Computed values

iron diselenide [Pbca] by r2SCAN+rVV10 -> incompressibility 128 GPa [lab value: FeSe2 (marcasite type (ferroselite), Pnnm): bulk modulus 121.6 GPa (single crystal, 298 K, second-order Birch-Murnaghan fit to 46 GPa, X-ray diffraction under pressure)]
Sn8W8O33 [P1] by r2SCAN+U -> rigidity modulus 46 GPa, E-modulus 115 GPa
Ac2O3 [P-3m1], (01-11) surface by DFT-r2SCAN -> surface energy per unit area 0.71 J m⁻²
PuV2O7 [Pa-3] by DFT-r2SCAN -> computed VBM–CBM gap 1.25 eV
Na2InGaGe4N8 [P1] by DFT-HSE06 -> computed band-gap energy (incl. SOC) 2.88 eV
NaMg2Ta3Re2 [P4/mmm] by DFT-r2SCAN -> cell volume per atom 19.6 Å³/atom
AuScW2N4 [R-3m] by a learned potential, on a structure that the potential relaxed and DFT didn't -> mean atomic volume of the structure optimised with a machine-learned potential and not with DFT 11.10 Å³/atom, MLFF formation energy E_form of the MLFF-optimised structure without DFT re-optimisation -0.677 eV per atom, ML-potential decomposition energy (negative if stable, structure relaxed by the potential and not by DFT) 89 meV/atom
V4WMo3O22 [Cc], Cu interstitial by DFT-r2SCAN -> relaxation volume of one Cu interstitial 18.8 Å³, ΔM_tot of the cell on adding one Cu atom 1.1 μ_B